First-principles data

[r2SCAN] In₃AlGe₄O₁₄ (R3̄m, rhombohedral): enthalpy of formation = -1.96 eV/atom
[r2SCAN+D3(BJ)-ATM+SOC] C₂H₆Zn (P2₁/c, monoclinic): enthalpy of formation = -0.08 eV/atom
[PBEsol] CdBr₃ (C2, monoclinic): enthalpy of formation = -0.77 eV/atom
[SevenNet-l3i5 (machine-learned potential)] GeCO4 (I-4): enthalpy of formation = -1.28 eV/atom
[AM05] InLi₈ (I4/mmm, tetragonal): enthalpy of formation = -0.10 eV/atom
[MACE-MPA-0 (machine-learned potential)] TaZrHfS₆ (P3m1, trigonal) (remark: doubtful: it includes the strain energy of another functional's geometry): enthalpy of formation = -1.34 eV/atom
[PBEsol+D3(BJ)] CuSrSb (P4/nmm, tetragonal): enthalpy of formation = -0.66 eV/atom
[SCAN+rVV10] TaVGe (I4/mmm, tetragonal) (remark: doubtful: it includes the strain energy of another functional's geometry): enthalpy of formation = -0.18 eV/atom
[PBEsol] K₇RbO₄ (Imm2, orthorhombic): enthalpy of formation = -1.02 eV/atom
[PBEsol] AgAuZnSiS4 (I-4): enthalpy of formation = -0.41 eV/atom
[r2SCAN] Nb₂TaTi₃GeSi₂ (Cm, monoclinic): enthalpy of formation = -0.67 eV/atom
[r2SCAN] VLuN₂ (P6₃/mmc, hexagonal): enthalpy of formation = -1.53 eV/atom
[LDA] BiSr₃O₆ (R3̄, rhombohedral): enthalpy of formation = -2.33 eV/atom
[PET-OMAD-S (machine-learned potential)] AgCa₂ (I4/mmm, tetragonal): enthalpy of formation = -0.20 eV/atom
[HSE06] SnGe₁₂Si (R3m, rhombohedral) (remark: doubtful: it includes the strain energy of another functional's geometry): enthalpy of formation = 0.03 eV/atom
[optB88-vdW] NiLa₂P (Pnma, orthorhombic) (remark: doubtful: it includes the strain energy of another functional's geometry): enthalpy of formation = -0.94 eV/atom
[r2SCAN] Mo₂Ba₂CO₅ (P4/mmm, tetragonal): enthalpy of formation = -2.13 eV/atom
[HSE06] MnCr₂ZrO₈ (Cm, monoclinic) (remark: doubtful: it includes the strain energy of another functional's geometry): enthalpy of formation = -2.11 eV/atom
[HSE06] Sn₂Al₂AgLiSe₈ (Imm2, orthorhombic): enthalpy of formation = -0.71 eV/atom
[SevenNet-l3i5 (machine-learned potential)] Fe4PtMn4 (I4/mmm): enthalpy of formation = -0.07 eV/atom
[r2SCAN] Al₆NAs₅ (R3, rhombohedral): enthalpy of formation = -0.66 eV/atom
[PBEsol+D3(BJ)] Te₂BiAsCl₂ (Cm, monoclinic) (remark: doubtful: it includes the strain energy of another functional's geometry): enthalpy of formation = -0.46 eV/atom
[r2SCAN+D3(BJ)] C₂N₄O₄Se₃ (C2/c, monoclinic): enthalpy of formation = 0.35 eV/atom
[MACE-MPA-0 (machine-learned potential)] Na3Ag3Bi2 (R-3m): enthalpy of formation = -0.21 eV/atom
[PBEsol] Au4Co3IrTe8 (R-3m): enthalpy of formation = -0.04 eV/atom
[r2SCAN] Bi₂Ga₂Au₅Co (P3m1, trigonal): enthalpy of formation = 0.08 eV/atom
[MACE-MPA-0 (machine-learned potential)] Zr2WCr2Mo (C2/m): enthalpy of formation = -0.08 eV/atom
[LDA] B₇NP₆ (I4̄m2, tetragonal) (remark: doubtful: it includes the strain energy of another functional's geometry): enthalpy of formation = -0.45 eV/atom
[PET-OMat-S+D3(BJ) (machine-learned potential)] MgHg₄Se₄Te (Imm2, orthorhombic): enthalpy of formation = -0.31 eV/atom
[r2SCAN] In₄CdSe₇ (C2/c, monoclinic): enthalpy of formation = -0.64 eV/atom
[PBEsol] Cu₅FeZr₆ (Immm, orthorhombic): enthalpy of formation = -0.15 eV/atom
[r2SCAN+rVV10] C16H11IO (P1) (remark: doubtful: it includes the strain energy of another functional's geometry): enthalpy of formation = -0.06 eV/atom